Simulation summary

| crystal | space group | system | functional | result |
|---|---|---|---|---|
| rhombohedral BiNaNb2S4 | R-3m | - | r2SCAN+rVV10 | least plasma energy over polarisations 0.84 eV; share of sunlight that a flat surface absorbs 57 %; plasmonic quality −ε1/ε2 at 633 nm 0.00; reflectance at 633 nm 43 % |
| trigonal C6CaLi2P | P3m1 | wavelength: 633, thickness: 10 | PBE | least plasma energy over polarisations 0.35 eV; reflectance at 633 nm 14 %; plasmonic quality −ε1/ε2 at 633 nm 0.00; lightness L* 47; redness a* 1; yellowness b* -12 |
| tetragonal AgSb2Sc | P4/nmm | wavelength: 1550, thickness: 10 | PBEsol | least plasma energy over polarisations 3.32 eV; ratio of the second-greatest to the greatest of the three principal plasma energies 1 |
| tetragonal Cu2Zr | I4/mmm | wavelength: 633, thickness: 10 | PBE | least plasma energy over polarisations 1.85 eV; energy of the lowest plasmon 12.59 eV; width of the clear window above the lowest plasmon 0.00 eV; reflectance at 633 nm 57 %; plasmonic quality −ε1/ε2 at 633 nm 0.20; lightness L* 78 |
| tetragonal BiLiSrTe | P4/nmm | - | r2SCAN+rVV10 | least plasma energy over polarisations 0.12 eV; share of sunlight that a flat surface absorbs 48 %; plasmonic quality −ε1/ε2 at 633 nm 0.00; reflectance at 633 nm 53 % |
| rhombohedral Cu2Li3P2 | R-3m | - | r²SCAN | least plasma energy over polarisations 0.77 eV; share of sunlight that a flat surface absorbs 55 %; plasmonic quality −ε1/ε2 at 633 nm 0.00; reflectance at 633 nm 20 %; transmittance of daylight through a film 10 nm thick 63 %; contrast of the reflectance between polarisations at 633 nm 9 points |
| rhombohedral LiNiSb | R-3m | wavelength: 633, thickness: 10 | PBEsol | least plasma energy over polarisations 4.16 eV; reflectance at 633 nm 57 %; plasmonic quality −ε1/ε2 at 633 nm 0.60; lightness L* 78; redness a* -2; yellowness b* 12 |
| hexagonal InLiMg | P63/mmc | wavelength: 800, thickness: 10 | PBEsol | least plasma energy over polarisations 6.08 eV; ratio of the second-greatest to the greatest of the three principal plasma energies 0.90; reflectance at 800 nm 81 %; plasmonic quality −ε1/ε2 at 800 nm 1.37; lightness L* 89; redness a* 2 |
| tetragonal Cd2Mg2Sr | I4/mmm | wavelength: 300, thickness: 10 | PBEsol | least plasma energy over polarisations 6.16 eV; reflectance at 300 nm 60 %; plasmonic quality −ε1/ε2 at 300 nm 1.16; lightness L* 85; redness a* 5; yellowness b* 2 |
| cubic CaIn6Mg | Fm-3m | wavelength: 532, thickness: 10 | PBEsol | least plasma energy over polarisations 7.53 eV; reflectance at 532 nm 86 %; plasmonic quality −ε1/ε2 at 532 nm 2.43; lightness L* 94; redness a* 0.00; yellowness b* 3 |
| orthorhombic Ga2Hg3Mg6 | Ibam | - | r²SCAN | least plasma energy over polarisations 4.11 eV; ratio of the second-greatest to the greatest of the three principal plasma energies 0.89 |
| orthorhombic Ba2NaO | Cmme | - | r2SCAN+rVV10 | least plasma energy over polarisations 2.11 eV; share of sunlight that a flat surface absorbs 46 %; plasmonic quality −ε1/ε2 at 1550 nm 1.01; reflectance at 1550 nm 73 %; contrast of the reflectance between polarisations at 1550 nm 13 points |